First-principles data

α-cristobalite SiO2(101) with a single-silanol density of 4.9 nm⁻², band of the bend of OH bonded to Si (mixed with the Si-O stretch of OH bonded to Si; one mode per cell) at the reacting site before the step O-MoCl4* + N2H4 → O-MoCl3(NHNH2)* + HCl (earlier: MoCl5 binds at O-H and loses Cl as HCl), 1.6 nm² cell by r2SCAN+rVV10 (remark: such values missed their lab check in r2SCAN+rVV10) → harmonic wavenumber 897 cm-1
amorphous InGaZnO4 with 6.9 OH per nm², band of the O-H stretch of hydrogen-bonded OH bonded to In and Zn (one mode per cell) at the reacting site after the step O-H* + O-AlMe2* → (O)2AlMe* + CH4 (earlier: AlMe3 monomer binds at O-H and loses Me as CH4), 1.2 nm² cell by PBEsol (remark: such values missed their lab check in r2SCAN+rVV10; one small patch, and a learned potential made the glass; another conformer than in r2SCAN+rVV10; the product may have lower forms) → harmonic wavenumber 3389 cm-1
wurtzite GaN, B atom occupying a Ga lattice site neighboring a Be atom occupying a Ga lattice site, charge 0, Cs symmetry, local vibrational mode: the 5th highest of 11, in a phonon gap by r²SCAN (remark: its lab check passed, but had no case like this) → harmonic wavenumber 483 cm-1, harmonic wavenumber (¹⁰B in place of ¹¹B at the defect's B) 485 cm-1
β-Si3N4(0001) with surface densities of 6.0 nm⁻² for NH2 and 6.0 nm⁻² for NH, band of the umbrella of CH3 bonded to N (4 modes per cell) at the reacting site before the step N-Hf(NH2)(NMe2)2* + NH3 → N-Hf(NH2)2(NMe2)* + HNMe2 (earlier: Hf(NMe2)4 binds at N-H and loses NMe2 as HNMe2, then NH3 replaces the grafted group's NMe2 with NH2, releasing HNMe2), 1.5 nm² cell by r2SCAN+rVV10 (remark: such values missed their lab check in r2SCAN+rVV10) → harmonic wavenumber (intensity-weighted mean) 1438 cm-1, harmonic wavenumber with D in place of H 1094 cm-1
hydroxylated m-HfO2(-111) (2.3 terminal OH and 2.3 μ-OH per nm²), band of the Mo-O stretch of OH bonded to Hf and Mo (one mode per cell) at the reacting site after the step O-MoF5* + H2O → O-MoF4(OH)* + HF (earlier: MoF6 binds at O-H and loses F as HF), 1.3 nm² cell by rev-vdW-DF2 (remark: such values missed their lab check in r2SCAN+rVV10; other bonds also changed, which the equation doesn't show; the product may have lower forms) → harmonic wavenumber 486 cm-1
Ru(0001) covered by a quarter monolayer of hcp-hollow O in a (2×2) structure, band of the skeletal bend at N bonded to two C and two Ru (mixed with the antisymmetric Ru-N stretch of N bonded to two C and two Ru; the 2nd highest in wavenumber of 3 such; one mode per cell) at the reacting site after the step Ti(NMe2)4 → Ti(NMe2)3* + NMe2*, 1.0 nm² cell by rev-vdW-DF2 (remark: such values missed their lab check in r2SCAN+rVV10; the product may have lower forms) → harmonic wavenumber 432 cm-1
zinc-blende GaAs [F-43m], N on As's site next to Te on As's site, charge +1, Cs symmetry, local vibrational mode: the 2nd highest of 3 by r²SCAN → harmonic wavenumber 444 cm-1, harmonic wavenumber (64-site cell, one k-point) 449 cm-1, harmonic wavenumber (¹⁵N in place of ¹⁴N at the defect's N) 430 cm-1
Mo(110) (clean), band of the up-and-down vibration of H bonded to three Mo (mixed with the in-plane vibration of H bonded to three Mo; one mode per cell) at the reacting site after the step H2O → OH* + H* (H2O dissociates at a bond to H), 1.1 nm² cell by PBEsol (remark: such values missed their lab check in r2SCAN+rVV10; the product may have lower forms) → harmonic wavenumber 1250 cm-1